DFT results

formula & system & functional & remark & energy change from the stoichiometric interface (relative to F2 at 0 K, uncorrected) [eV per F added] \\
\hline
short-circuited RuAl(110)/Hf$_{0.5}$Zr$_{0.5}$O$_2$(001)/RuAl(110) capacitor with a ferroelectric Pca2_1 film & 8 cation layers, ordered alloy, CsCl-structure RuAl lattice-matched to the film, abrupt monodomain, P measured from cubic fluorite, top interface with an extra 1/2 F per outermost cation, polarization directed away from the top interface & RPBE on r²SCAN+rVV10 geometries & not checked against measurements; includes any change in the interface's reconstruction & -3.15 \\